First-principles data

Crystal & Space group & System & Method & Result \\
\hline
Li$_{3}$CeAs$_{2}$ & P$\bar{3}$m1 & - & DFT-PBEsol & lattice parameter a 4.239 Å; c-axis length 6.856 Å; theoretical density 4.838 g/cm³; mean nearest-neighbour distance 2.635 Å; mean interatomic distance between arsenic and its 10 nearest neighbouring atoms 2.823 Å \\
Ga$_{6}$NP$_{2}$As$_{3}$ & Pm & carbon dopant on a nitrogen site, 1/4 substitution & DFT-r2SCAN & lattice parameter a 6.631 Å; unit-cell edge length b 3.812 Å; c-axis length 9.378 Å; ⟨d$_{NN}$⟩ (dopant site, 4-fold coordination) 2.059 Å; ΔV/V (per-atom volumes) 0.041 % \\